{"formula": "bare (0001) surface of α-Al₂O₃", "case": "surface Al atom (bonded to 6 O; 0.7 Å below the adsorbate-free surface's top heavy atom) beside reacted SiMeCl3 (split into CH3Cl2Si (on Al and O) and Cl (on Al)), adsorbed at a surface density of 0.73 × 10¹⁴ per cm²", "xc": "PBEsol ΔSCF on r2SCAN+rVV10 geometries", "remark": "its lab check passed, but had no case like this; other products may be lower", "binding energy offset of the aluminum 2p3/2 photoemission peak from the substrate's own peak [eV]": 0.15}